Simulation summary

At the TASK level, orthorhombic TaBiV$_2$O$_{10}$ (#38) shows a calculated energy gap of 1.78 eV.
As measured, Sr2VO4 (I4/mmm) has a = 3.834, c = 12.587 Å (K2NiF4 type, 200 K, neutron powder diffraction). According to r²SCAN, alpha-Sr2VO4 (I4/mmm) has a lattice parameter a of 3.794 Å, a lattice constant c of 12.70 Å, a crystal density of 5.270 g/cm3, an avg. NN distance r$_{NN}$ of 2.096 Å, a minimum first-shell distance around Sr of 2.490 Å and a maximum first-shell bond length around strontium of 2.686 Å.